Simulation summary

Nb2Te2I3Cl3 (No. 2) by r2SCAN+D4 => average volume per atom 33.0 Å³/atom
HfZrFe2H6 (No. 38) by r²SCAN => calculated band gap Eg 0.00 eV
Na2Cr3Si2O8 (P4) by r2SCAN+U => calculated smallest valence-to-conduction band separation at the same k-point 1.70 eV
BaCa2 (Fd-3m) by r²SCAN => crystallographic density Dx 2.26 g cm⁻³, cohesive energy Ec 2.04 eV atom⁻¹
iodine heptafluoride (IF7) (No. 41) by diffusion Monte Carlo on cohesion (with LDA's fixed nodes) => atomisation energy per atom calculated with diffusion QMC 2.24 eV atom⁻¹
Rb2NiF5 (No. 123) by r²SCAN (remark: the magnetic order is undecided) => largest site-resolved magnetic moment 0.81 μ_B, saturation magnetic polarisation Js 0.00 T
LiZr3Sb5 (No. 193) by r²SCAN => total magnetic moment per atom 0.00 μ_B/atom
Co3Si2O5(OH)4 (P31m) by r²SCAN => formation energy per atom -1.74 eV atom⁻¹
LiMo2O4 (No. 74) by r2SCAN+U => average volume per atom 11.9 Å³/atom
Rb3FeO4 (No. 112) by GGA-PBE => total magnetic moment per atom 0.00 μ_B/atom
B2C13N2 (Pc) by r2SCAN+rVV10 => total magnetic moment per atom 0.00 μ_B/atom
NaCa2ZrF8 (P4/mmm) by r²SCAN => total magnetic moment per atom 0.00 μ_B/atom
Mg7Zr3As4Se6 (No. 166), NM calculation by r2SCAN+rVV10 => average volume per atom 20.3 Å³/atom
Mn3BiN (P-4m2) by r²SCAN => crystallographic density Dx 8.22 g cm⁻³, signed distance to the hull of all other phases (positive above) 87 meV per atom, cohesive energy Ec 3.58 eV atom⁻¹, D(EF) 0.14 per eV per atom
GdOs3B (P63/mmc) by r²SCAN => formation energy per atom 0.08 eV atom⁻¹
CsTlF4 (No. 123) by r2SCAN+rVV10 => calculated band gap Eg 2.70 eV